## gas-phase reaction IrCp(C2H4)2 + NH3 → Ir(NH2)(C2H4)2 + CpH
r2SCAN-D4//PBE0-D3(BJ) results
remark: not checked against measurements; the saddle lies below the separated products; the barrier from the reactants' complex may be much higher
Δ‡H (one step, 298 K, from separated reactants): 120.3 kJ/mol

## amorphous In-Ga mixed oxide with a molar In-to-Ga ratio of 3:1, O atom (bonded to 3 In; 3.97 Å from the defect) at an O vacancy (charge +2; the missing O was bonded to 4 In and 1 Ga; nearest metals Ga at 2.2 Å, In at 2.2 Å, In at 2.4 Å, In at 2.5 Å and In at 2.6 Å)
LAK on r2SCAN geometries results
remark: such values missed their lab check; a learned potential made the glass; includes a lasting rearrangement of the glass
¹⁷O quadrupole coupling C_Q (eQV_zz/h): 5.16 MHz

## amorphous phase of InGaZnO4 (3 K/ps quench), Ga atom (bonded to 5 O; 3.63 Å from the defect) at an O vacancy (charge 0; the missing O was bonded to 2 Ga and 1 Zn; nearest metals Zn at 1.4 Å, Ga at 1.6 Å, Ga at 2.6 Å, Ga at 3.2 Å and Zn at 3.5 Å)
DFT (r2SCAN) results
remark: such values missed their lab check; a learned potential made the glass
C_Q(⁷¹Ga): -12.5 MHz
η_Q: 0.69

## CO2 on NH2/NH-covered amorphous Si3N4 (4.3 and 4.3 per nm², respectively), coverage 0.86 per nm², intact
RPBE-D3//r2SCAN+rVV10 results
remark: not checked against measurements; one small patch, and a learned potential made the glass; the surface is metastable, as it has a lower form; at best metastable, as a reacted form is lower in r2SCAN+rVV10
electronic adsorption energy ΔE_ads, exothermic negative: -0.42 eV

## rutile polymorph of TiO2, (001) film strained 25% of the way to the lattice of WO2, space group I-4
HSE06 on r2SCAN+rVV10 geometries results
remark: not checked against measurements; its symmetry isn't settled
calculated electronic band gap: 3.45 eV

## otherwise clean Si(001)-2×1, band of the antisymmetric Si-H stretch of SiH2 bonded to two Si (one mode per cell) at the reacting site before the step SiH2* → Si* + H2(g) (bridging the two atoms of one dimer (Si and Si)), 2.4 nm² cell
DFT (PBEsol) results
remark: not checked against measurements
absolute IR intensity A per cell (E-field perpendicular to the surface): 0.0 km/mol

## sublimation 1/2 Ti2(OiPr)4Cl4(s) → TiC6Cl2H14O2(g), molecular crystal, space group P21/c, 2 formula units per primitive cell
rev-vdW-DF2 results
remark: this method missed its lab check on differences between like compounds; probably too high, as the crystal has no thermal expansion or disorder; a very soft mode may overstate the entropy and pressure
molar entropy of sublimation at T = 298 K and p = 1 bar: 282 J/(mol K)

## gas-phase reaction BF3(NHMe2) → BF3 + HNMe2
a collision-limit estimate on CCSD(T)//PBE0-D3(BJ) results
remark: not checked against measurements
maximum possible log10 k∞ at 200 °C, k∞ in s⁻¹: 5.6
maximum possible log10 k∞ at 300 °C, k∞ in s⁻¹: 7.8
maximum possible log10 k∞ at 400 °C, k∞ in s⁻¹: 9.4